First-principles data

gas-phase reaction IrCl → Ir + Cl
functional: PBE0-D3(BJ)
remark: spin-orbit coupling is treated only roughly
interatomic distance from iridium to the chlorine atom of the leaving ligand in the reactant: 2.146 Å
cumulative Wiberg-Mayer bond order of the leaving ligand to the remaining fragment: 1.13
compliance-based force constant of the bond that breaks: 291 N/m
total Bader charge of the departing ligand in the reactant complex: -0.35 e
electronic dissociation energy to unrelaxed fragments: 344 kJ mol⁻¹

gas-phase reaction IrCl(CO)2 → Ir(CO)2 + Cl
functional: PBE0-D3(BJ)
interatomic distance from iridium to the chlorine atom of the leaving ligand in the reactant: 2.210 Å
cumulative Wiberg-Mayer bond order of the leaving ligand to the remaining fragment: 0.61
compliance-based force constant of the bond that breaks: 282 N/m
total Bader charge of the departing ligand in the reactant complex: -0.49 e
electronic dissociation energy to unrelaxed fragments: 511 kJ mol⁻¹